Calculated properties

With PBEsol, from the optical spectrum, we obtain for Y2GeSbS2 in No. 115 (wavelength: 633, thickness: 10) a conduction-electron plasma energy of 5.10 eV.
With r2SCAN, from the optical spectrum, we obtain for Bi2SnTe2 in No. 139 a conduction-electron plasma energy of 5.68 eV.